Calculated properties

LiTiO(AsO4) [Pnma] was studied in DD-r2SCANH with spin-orbit coupling, where its computed band gap equals 6.49 eV. Al1 In1 Mg1 S4 [#62] was studied in r2SCAN+rVV10, where its computed band gap equals 2.55 eV. Ag1 O4 Tc1 [#141] was studied in HSE06, where its computed band gap equals 3.31 eV. Al2 In1 Sb3 [#9] was studied in DD-r2SCANH with spin-orbit coupling, where its computed band gap equals 1.50 eV.